Simulation summary

Compound; Space group; System; Method; Remark; Surface energy [J/m2]
KNaF2; #166; (11-20) surface plane, 8.7 Å thick; DFT (PBE); doubtful: it includes the strain energy of another functional's geometry; 0.39
bcc Hg; -; (001) surface plane, 7.6 Å thick; WC; -; 0.40
Mg2ZnO3; #12; (100) surface plane, 19.2 Å thick; PBE+D3(BJ); doubtful: it includes the strain energy of another functional's geometry; 1.32
AlBNP; #156; (11-20) surface plane, 9.5 Å thick; DFT (PBEsol); doubtful: it includes the strain energy of another functional's geometry; 1.41
CaSb2; #63; (100) surface plane, 6.8 Å thick; SevenNet-l3i5 (machine-learned potential); -; 0.47
TaNbN; #156; (11-20) surface plane, 6.2 Å thick; BLYP; doubtful: it includes the strain energy of another functional's geometry; 2.17
fluorite-type NiSi2; -; (110) surface plane, 11.5 Å thick; RPBE; doubtful: it includes the strain energy of another functional's geometry; 0.84
RhCo; #194; (10-10) surface plane, 4.5 Å thick; vdW-DF2; doubtful: it includes the strain energy of another functional's geometry; 1.57